{"formula": "Sr2Mn2CmO7", "sg": "I4mm", "xc": "r²SCAN+U", "Cm magnetic moment [Bohr magnetons]": -6.35}
{"formula": "monoclinic Cr₃FeHf₂", "sg": "No. 12", "xc": "r²SCAN", "magnetic moment on the hafnium atom [Bohr magnetons]": -0.27, "magnetic moment on the iron atom [Bohr magnetons]": 2.20}